DFT results

With r2SCAN+D3(BJ)-ATM, we obtain for In3Sc6CdMg2 (C2/m) a V/N of 22 Å^3/atom.
With PBEsol+DMFT, we obtain for the Ag3Ti2 (110) surface (P4/nmm) (film thickness 4.7 Å) a largest long-lived d-shell local moment in the paramagnetic state of 1.055 μ_B, a largest instantaneous d-electron local moment of 1.922 μ_B and a ratio of the quasiparticle effective mass to the band mass of 1.950.
With SCAN, we obtain for Pt substituting for Mg in Mg2SiO4 (Fd-3m) (1 in 16) a total spin moment per cell of 2 μ_B and a maximum spin magnetic moment on a single atom of 1.293 μ_B.
With HSE06 hybrid DFT, we obtain for the AuNb4 (100) surface (C2/m) (film thickness 13.4 Å) a calculated bandgap energy of 0.0 eV.
With DFT (PBEsol), we obtain for the GaZn2Ag (11-20) surface (R3m) (film thickness 5.8 Å) a mean distance to the closest neighbouring atom of 2.582 Å, a separation of the film's two opposite outermost atomic planes of 4.575 Å and a min. internuclear distance of 2.557 Å.
With DFT (PBEsol), we obtain for GaAuSe2 (Cc) a unit-cell parameter a of 8.966 Å, a b of 8.749 Å and a c of 6.402 Å.
Calculations on a substitutional Cd impurity at the In site in InCu5 (P-62m) (1 out of 6) with r2SCAN meta-GGA (remark: doubtful) yield a substitution energy of 0.2 eV.
With r2SCAN meta-GGA, we obtain for the (11-20) surface of AuInSb (P3m1) (8.1 Å film) a mean distance to the closest neighbouring atom of 2.760 Å, a separation of the film's two opposite outermost atomic planes of 6.033 Å and a min. internuclear distance of 2.715 Å.
With r2SCAN-L, we obtain for a substitutional W impurity at the vanadium site in AgVZr (P4/nmm) (1 out of 8) (remark: doubtful: it includes the strain energy of another functional's geometry) a substitution energy of 0.0 eV.
With r2SCAN+D3(BJ), we obtain for neutral interstitial H in AgYbO2 (R-3m) (pure-element reservoirs, 28-atom supercell) (remark: doubtful: it includes the strain energy of another functional's geometry) a formation enthalpy of -0.6 eV.
Calculations on the Ga3NPSb (100) surface (Imm2) (film thickness 5.5 Å) with r2SCAN meta-GGA yield a calculated bandgap energy of 0.0 eV.
With r2SCAN+SOC, we obtain for a substitutional F impurity at the N site (next to 6 Nb) in Nb3ZrN4 (P-6m2) (1 out of 16) a substitution energy of 1.5 eV.
With r2SCAN meta-GGA, we obtain for a (10-10)-cut slab of AgCa2 (approx. thickness 7 Å, Sr instead of the outermost Ca) a N(E) within ~0.2 eV of EF of 0.840 states/eV per atom.
With HSE06 hybrid DFT, we obtain for the HfYSb (100) surface (P4/nmm) (film thickness 8.5 Å) a N(E) within ~0.2 eV of EF of 0.830 states/eV per atom.
With r2SCAN meta-GGA, we obtain for a neutral Pt vacancy defect (next to 10 Pt and 2 Sc) in Pt7Sc (Fm-3m) (32-atom host supercell) a N(E) within ~0.4 eV of EF of 0.885 states/eV per atom.
Calculations on Sn3AlV12 (Fm-3) with DFT (PBEsol) yield a polycrystalline longitudinal elastic wave velocity vl of 5.398 km s⁻¹, a shear sound speed (polycrystalline) of 1.962 km s⁻¹ and a Debye temperature derived from elastic moduli of 272.5 K.
With r2SCAN meta-GGA, we obtain for a neutral Ta vacancy (site 2 of 3) in HfTa5W6 (C2/m) (24-atom cell) a N(E) within ~0.4 eV of EF of 0.898 states/eV per atom.
With HSE06 hybrid DFT, we obtain for the Mn2MoB4 (100) surface (Immm) (film thickness 7.5 Å) (remark: doubtful: it includes the strain energy of another functional's geometry) a surface energy γ of 2.8 J/m2.
Calculations on the Rb2FrBr3 (10-10) surface (P-3m1) (film thickness 8.6 Å) with PET-MAD-S 1.6 (machine-learned potential) yield a surface energy γ of 0.3 J/m2.
Calculations on a neutral Ga vacancy defect (site 5 of 6) in AlGa6InSb8 (P1) (pure-element reservoirs, 32-atom supercell) with HSE06 hybrid DFT (remark: doubtful: it includes the strain energy of another functional's geometry) yield a formation enthalpy of 3.0 eV.
Calculations on the Ni8Pt2Fe (100) surface (C2/m) (film thickness 6.2 Å) with r2SCAN meta-GGA yield a N(E) within ~0.2 eV of EF of 0.764 states/eV per atom, a DOS spin polarization near EF of -57.28 % and a maximum spin magnetic moment on a single atom of 3.183 μ_B.
With r2SCAN meta-GGA, we obtain for a neutral N vacancy defect (next to 4 In) in AlIn3N2P2 (Amm2) (32-atom host supercell) an average outward relaxation of the first-neighbor shell around the defect of -0.071 Å and a maximum host-atom displacement Δr_max of 0.173 Å.
Calculations on the FeSi-type AlPd (110) surface (film thickness 6.9 Å) with HSE06 hybrid DFT yield a N(E) within ~0.2 eV of EF of 0.311 states/eV per atom.
Calculations on W3NbS6Se2 (P3m1) with optB88-vdW yield a N(E) within ~0.4 eV of EF of 0.206 states/eV per atom.
Calculations on the FeMnSi2 (100) surface (P2_1) (film thickness 13.3 Å) with HSE06 hybrid DFT yield a N(E) within ~0.2 eV of EF of 0.195 states/eV per atom, a DOS spin polarization near EF of -4.93 % and a maximum spin magnetic moment on a single atom of 3.614 μ_B.
With r2SCAN meta-GGA, we obtain for Cl substituting for F in Cs2CaMnF6 (Fm-3m) (1 in 18) a substitution energy of 2.5 eV.
Calculations on a neutral Ga-on-Al antisite in Al2GaInO6 (R-3) (40-atom host supercell) with r2SCAN meta-GGA yield an average outward relaxation of the first-neighbor shell around the defect of 0.058 Å and a maximum host-atom displacement Δr_max of 0.075 Å.
Calculations on the neutral Mg self-interstitial in Cd2Mg2S3Se (Cm) (32-atom host supercell) with TPSSh yield a calculated energy gap between occupied and unoccupied states of 1.180 eV.
Calculations on a substitutional S impurity at the Br site in KHBr2 (I4/mcm) (1 out of 16) with r2SCAN+rVV10 yield a substitution energy of 2.3 eV.
Calculations on the SrBaCl4 (11-20) surface (R-3m) (film thickness 5.0 Å) with r2SCAN meta-GGA yield an ionization potential (IP) of 6.9 eV.
Calculations on a sheet of In3Ga3SeTe5 (Cm) (2 layers) with r2SCAN+D3(BJ) (remark: doubtful) yield an ionization potential (IP) of 5.1 eV.
Calculations on a substitutional Ag impurity at the Au site in Cu2Au (I4/mmm) (x_Ag = 6.25%) with HSE06 hybrid DFT yield a N(E) within ~0.4 eV of EF of 0.256 states/eV per atom.